- Ge3C [P3m1], neutral Ge vacancy (site 6 of 6), 32-atom cell: PBE D(E) averaged from about 0.4 eV below to about 0.4 eV above E_F 0.185 states/eV per atom
- TaW₂MoS₈ [Pmm2, No. 25], Nb at the W position (Nb_W) (site 1 of 2), 12.5% Nb substitution: GFN1-xTB (tight binding) D(E) averaged from about 0.4 eV below to about 0.4 eV above E_F 0.379 states/eV per atom
- HfTa₃Si₄ [Pmm2, No. 25]: LDA D(E) averaged from about 0.4 eV below to about 0.4 eV above E_F 0.491 states/eV per atom
- RuAl (ruthenium monoaluminide) [R3̄m, No. 166], neutral vacancy on the Al sublattice (V_Al), biaxial ε_∥ = +1% on (111), 32 atoms/cell: PBEsol D(E) averaged from about 0.4 eV below to about 0.4 eV above E_F 0.857 states/eV per atom